| crystal | symmetry | system | method | δ(Sn) relative to CaSnO3 or SnO2 [mm/s] | quadrupole splitting (QS) at the Sn site [mm/s] | electric field gradient V_zz at Sn [×10²¹ V/m²] | asymmetry parameter of the electric field gradient at Sn |
|---|---|---|---|---|---|---|---|
| monoclinic ordered RhSn0.25Si0.75 | Pm, #6 | 119Sn Mössbauer spectrum | r²SCAN | 1.69 | 1.17 | -13.0 | 0.73 |